{"formula": "Na₂Au₃Al", "sg": "R-3m", "xc": "DFT-r2SCAN", "formation energy [eV/atom]": -0.42}
{"formula": "RbLuSe₂", "sg": "R-3m", "xc": "DFT-r2SCAN", "formation energy [eV/atom]": -1.96}
{"formula": "hexagonal SrNiO₃", "xc": "DFT-PBEsol", "formation energy [eV/atom]": -1.76}
{"formula": "Ho₃W₂B₁₀", "sg": "P6/mmm", "xc": "DFT-PBE", "formation energy [eV/atom]": -0.52}
{"formula": "CuTiF₄", "sg": "P2₁/c", "xc": "r2SCAN+rVV10", "formation energy [eV/atom]": -2.79}
{"formula": "Tl₂SrSnTe₄", "sg": "I-42m", "xc": "DFT-HSE06", "formation energy [eV/atom]": -0.70}
{"formula": "Cs3Co2O5Br", "sg": "P3m1", "xc": "r2SCAN+U", "formation energy [eV/atom]": -1.34}
{"formula": "K₂CdZnP₂", "sg": "Ibam", "xc": "r2SCAN+rVV10", "formation energy [eV/atom]": -0.50}
{"formula": "PtBrCl", "sg": "P2₁", "xc": "HSE06+D3", "formation energy [eV/atom]": -0.40}
{"formula": "CdSO4", "sg": "R-3", "experiment": "CdSO4 (Pmn21): formation enthalpy = -935 kJ/mol (298 K)", "xc": "r2SCAN+rVV10", "formation energy [eV/atom]": -1.46}
{"formula": "YbHf₂Ta₃Ge₃", "sg": "P4/nmm", "xc": "DFT-r2SCAN", "formation energy [eV/atom]": -0.59}
{"formula": "Cu₂NiSnSe₄", "sg": "C2", "xc": "r2SCAN+rVV10", "formation energy [eV/atom]": -0.32}
{"formula": "TiSnS₃", "sg": "Pnma", "xc": "r2SCAN+rVV10", "formation energy [eV/atom]": -1.12}
{"formula": "Ca2TiGeO6", "sg": "C2/m", "xc": "DFT-HSE06", "formation energy [eV/atom]": -2.80}
{"formula": "In2GeP2", "sg": "Imm2", "xc": "DFT-r2SCAN", "formation energy [eV/atom]": -0.26}
{"formula": "Ca₂Mn₂NiSb₄", "sg": "P4mm", "xc": "DFT-PBE", "formation energy [eV/atom]": -0.43}